First-principles data

HISS + one-dimensional multiphonon theory with HSE06 coupling gives S on O's site in InGaZnO4 (P2/m) (with its cations ordered, on the O site with 1 Ga + 3 In neighbours at a mean 2.15 Å, net spin 1 μB at charge +1 and 0 μB at charge 0, in a metastable form at charge +1) (remark: one charge is never the lowest (negative U); other routes probably dominate; such values missed their lab check badly, and real capture can be far faster) a σn(T = 300 K) for direct multiphonon capture of an electron at a defect of charge +1 of 3.4e-23 cm².
DD-r²SCAN + one-dimensional multiphonon theory with HSE06 coupling gives Sc on Ga's site next to interstitial H in wurtzite GaN (P63mc) (net spin 1 μB at charge 0 and 0 μB at charge -1) (remark: one charge is never the lowest (negative U); the pair isn't bound at some charges; such values missed their lab check badly, and real capture can be far faster) a σn(T = 300 K) for direct multiphonon capture of an electron at a defect of charge 0 of 2.1e-15 cm².